{"formula": "NiAs-type VP", "case": "(10-10) face, 5.4 Å film", "xc": "MACE-MPA-0 (machine-learned potential)", "specific surface energy [J/m²]": 1.57}
{"formula": "ordered In0.75Ga0.25Te", "sg": "I-42m, tetragonal", "case": "(1 0 0) face, 12.3 Å film", "xc": "PET-OMat-S (machine-learned potential)", "specific surface energy [J/m²]": 0.10}